Calculated properties

compound  space group  functional  atomic volume [Å^3/atom]
TaNb2C3  R32  PET-MAD-S 1.6 (machine-learned potential)  12